tetragonal (P42/nmc) Hf<sub>0.5</sub>Zr<sub>0.5</sub>O<sub>2</sub> co-doped with Al on 3.12% and Gd on 3.12% of the cation sites, with compensating vacancies on 1.56% of the O sites, fully relaxed, single Hf<sub>15</sub>Zr<sub>15</sub>AlGdO<sub>63</sub> SQS
functional: r2SCAN+rVV10
mass density ρ: 8.139 g/cc
effective polar phonon wavenumber: 202 cm⁻¹

P21/c-phase HfO<sub>2</sub> with 12.5% of the cation sites taken by Gd and 6.25% of the anion sites taken by F, fully relaxed, single Hf<sub>28</sub>Gd<sub>4</sub>O<sub>60</sub>F<sub>4</sub> SQS
functional: r2SCAN+rVV10
mass density ρ: 9.776 g/cc
effective polar phonon wavenumber: 334 cm⁻¹

solid Li(C12H25Si2)(tmeda) (C12H25Si2 has SMILES C[Si](C)(C)C1=C[C-]([Si](C)(C)C)CCC1), molecular crystal, space group Pna21, 4 formula units per primitive cell, an ordered model of a disordered crystal
functional: rev-vdW-DF2
ρ<sub>calc</sub>: 1.013 g/cc
smallest of the lattice parameters a, b and c: 8.523 angstrom
second-smallest lattice parameter, median(a, b, c): 14.477 angstrom
longest lattice parameter: 18.534 angstrom

tetragonal (P42/nmc) HfO2 with La on 12.5% of the cation sites, Si on 6.25% of the cation sites and compensating vacancies on 3.12% of the O sites, stress-free, one quasi-random Hf26La4Si2O62 cell
functional: r2SCAN+rVV10
remark: the tetragonal cell is distorted, and is tetragonal only on average
mass density ρ: 9.460 g/cc
effective polar phonon wavenumber: 264 cm⁻¹

wurtzite GaN with Cr on 4.17% of the cation sites, stress-free, one quasi-random Ga46Cr2N48 cell
functional: r2SCAN+rVV10
mass density ρ: 6.080 g/cc

tetragonal (P42/nmc) ZrO2 with Y on 3.12% of the cation sites and H on 1.56% of the anion sites, stress-free, one quasi-random Zr31YO63H cell
functional: r2SCAN+rVV10
mass density ρ: 6.050 g/cc
effective polar phonon wavenumber: 213 cm⁻¹

(Sr, W)-codoped t-Hf<sub>0.5</sub>Zr<sub>0.5</sub>O<sub>2</sub> (P42/nmc) with dopants on 3.12% and 3.12% of cation sites, respectively, fully relaxed, single Hf<sub>15</sub>Zr<sub>15</sub>SrWO<sub>64</sub> SQS
functional: r2SCAN+rVV10
mass density ρ: 8.237 g/cc
effective polar phonon wavenumber: 193 cm⁻¹

solid Ga(C13H30N3S)(Me)2 (C13H30N3S has SMILES CC(C)(C)N=S(C)(=NC(C)(C)C)[N-]C(C)(C)C), hypothetical molecular crystal built by substitution in the Al analogue's structure, P21/c, 8 f.u. in the primitive cell, crystallographic disorder replaced by an ordered arrangement
functional: rev-vdW-DF2
ρ<sub>calc</sub>: 1.206 g/cc
lattice parameter (unique axis): 16.297 angstrom

solid Co(hfac)2(H2O)2, 2 formula units per primitive cell of the C2/c molecular crystal
functional: rev-vdW-DF2
remark: the crystal has an imaginary mode
ρ<sub>calc</sub>: 2.115 g/cc
lattice parameter (unique axis): 8.022 angstrom

solid Ni3(hfac)6, molecular crystal in P21/c with Z = 4 in the primitive cell, ordered approximant of a disordered structure
functional: rev-vdW-DF2
ρ<sub>calc</sub>: 2.195 g/cc
lattice parameter (unique axis): 15.985 angstrom

polar orthorhombic ZrO<sub>2</sub> (space group Pca2_1) with 6.25% of the cations replaced by Ge and 6.25% by Ce, fully relaxed, single Zr<sub>28</sub>Ge<sub>2</sub>Ce<sub>2</sub>O<sub>64</sub> SQS
functional: r2SCAN+rVV10
mass density ρ: 6.053 g/cc
effective polar phonon wavenumber: 259 cm⁻¹

solid Al2(CH2SiMe3)4(OSiMe3)2 (CH2SiMe3 has SMILES C[Si](C)(C)[CH2-]), hypothetical molecular crystal, P-1, primitive cell containing 2 f.u., structure prototype: the In analog
functional: rev-vdW-DF2
ρ<sub>calc</sub>: 1.044 g/cc

aluminum in Fm-3m, Nb randomly substituted for Al, N<sub>defects</sub>/N<sub>sites</sub> = 2.9/100
functional: GGA-PBEsol
ρ<sub>calc</sub>: 2.96 g/cc
(V − V<sub>perfect</sub>)/V<sub>perfect</sub> at equal number of lattice sites (uncertainty ≥ 0.5 pp): -0.1 %

tetragonal (P42/nmc) phase of ZrO<sub>2</sub> doped with Ca on 6.25% of cation sites, with 3.12% of the O sites vacant for charge compensation, lattice-matched to the polar phase's (111) plane under 0% biaxial strain, own minimum-energy orientation, cation disorder from a single Zr<sub>30</sub>Ca<sub>2</sub>O<sub>62</sub> SQS
functional: r2SCAN+rVV10
mass density ρ: 5.845 g/cc
effective polar phonon wavenumber: 217 cm⁻¹

ruthenium aluminide in Pm-3m, randomly located aluminum vacancy defects (V_Al), 6% Al-site defects, equivalent to 2.8 in every 100 lattice sites, spins initialized ferromagnetically
functional: GGA-PBEsol
remark: relaxed without spin
ρ<sub>calc</sub>: 8.06 g/cc
(V − V<sub>perfect</sub>)/V<sub>perfect</sub> at equal number of lattice sites (uncertainty ≥ 0.5 pp): -1.2 %

molybdenum in Im-3m, Pt randomly substituted for Mo, N<sub>defects</sub>/N<sub>sites</sub> = 12.0/100
functional: GGA-PBEsol
ρ<sub>calc</sub>: 11.8 g/cc
(V − V<sub>perfect</sub>)/V<sub>perfect</sub> at equal number of lattice sites (uncertainty ≥ 0.5 pp): -0.1 %

polar orthorhombic (Pca21) Hf0.5Zr0.5O2 with Mg on 3.12% of the cation sites and Ta on 6.25% of the cation sites, stress-free, one quasi-random Zr15Hf14Ta2MgO64 cell
functional: r2SCAN+rVV10
mass density ρ: 8.230 g/cc
effective polar phonon wavenumber: 308 cm⁻¹

polar orthorhombic (Pca21) HfO2 with Mg on 3.12% of the cation sites, compensating vacancies on 1.56% of the O sites and uncompensated vacancies on 3.12% of the O sites, stress-free, one quasi-random Hf31MgO61 cell
functional: r2SCAN+rVV10
mass density ρ: 10.286 g/cc
effective polar phonon wavenumber: 312 cm⁻¹

CoSi in P213, randomly placed Si vacancies, 6.2 per 100 lattice sites, or 12% of the Si sites, begun with parallel moments
functional: GGA-PBEsol
remark: not fully relaxed
ρ<sub>calc</sub>: 6.74 g/cc
(V − V<sub>perfect</sub>)/V<sub>perfect</sub> at equal number of lattice sites (uncertainty ≥ 0.5 pp): -2.4 %

Hf<sub>0.5</sub>Zr<sub>0.5</sub>O<sub>2</sub> in the polar orthorhombic Pca2_1 structure with La replacing 12.5% and Ti replacing 6.25% of the cations, charge-balanced by vacancies on 3.12% of the O sites, fully relaxed, single Hf<sub>13</sub>Zr<sub>13</sub>La<sub>4</sub>Ti<sub>2</sub>O<sub>62</sub> SQS
functional: r2SCAN+rVV10
mass density ρ: 7.683 g/cc
effective polar phonon wavenumber: 277 cm⁻¹

solid In(C8H7F3NO2)3 (C8H7F3NO2 has SMILES Cc1nc(C=C([O-])C(F)(F)F)oc1C), molecular crystal, space group Pbca, 8 formula units per primitive cell, hypothetical packing copied from the Al analogue
functional: rev-vdW-DF2
ρ<sub>calc</sub>: 1.803 g/cc
smallest of the lattice parameters a, b and c: 16.315 angstrom
second-smallest lattice parameter, median(a, b, c): 17.986 angstrom
longest lattice parameter: 18.408 angstrom

tantalum in Im-3m, Ti randomly substituted for Ta, N<sub>defects</sub>/N<sub>sites</sub> = 25.0/100
functional: GGA-PBEsol
ρ<sub>calc</sub>: 14.2 g/cc
(V − V<sub>perfect</sub>)/V<sub>perfect</sub> at equal number of lattice sites (uncertainty ≥ 0.5 pp): -1.4 %

ruthenium in P6<sub>3</sub>/mmc, Zn randomly substituted for Ru, N<sub>defects</sub>/N<sub>sites</sub> = 12.0/100
functional: GGA-PBEsol
ρ<sub>calc</sub>: 12.1 g/cc
(V − V<sub>perfect</sub>)/V<sub>perfect</sub> at equal number of lattice sites (uncertainty ≥ 0.5 pp): 0.2 %

solid Fe2(C3H6Se2)(CO)6 (C3H6Se2 has SMILES [Se-]CCC[Se-]), molecular crystal, space group P21, 2 formula units per primitive cell, an ordered model of a disordered crystal
functional: rev-vdW-DF2
ρ<sub>calc</sub>: 2.328 g/cc
lattice parameter (unique axis): 13.202 angstrom
lowest zone-center optical phonon frequency: 20 cm⁻¹

titanium disilicide in Fddd, Pd randomly substituted for Ti, 11.9 defects per 100 lattice sites, i.e. 36% of the Ti sublattice
functional: GGA-PBEsol
ρ<sub>calc</sub>: 4.98 g/cc
(V − V<sub>perfect</sub>)/V<sub>perfect</sub> at equal number of lattice sites (uncertainty ≥ 0.5 pp): 0.8 %